DFT results

Zr₃NbFe₄ (P4/mmm) by r²SCAN (remark: metallic, and in good metals electrons carry most of the heat) => bulk modulus divided by modulus of rigidity 2.63, longitudinal wave speed cL 5.28 km/s, speed of sound (transverse waves) 2.65 km/s, vm 2.97 km/s, T_Debye 353 K, minimum phonon thermal conductivity 0.94 W/(m·K)
VCrRuSi (F4̄3m) by r²SCAN (remark: metallic, and in good metals electrons carry most of the heat) => bulk modulus divided by modulus of rigidity 2.00, longitudinal wave speed cL 7.10 km/s, speed of sound (transverse waves) 3.89 km/s, vm 4.34 km/s, T_Debye 556 K, minimum phonon thermal conductivity 1.5 W/(m·K)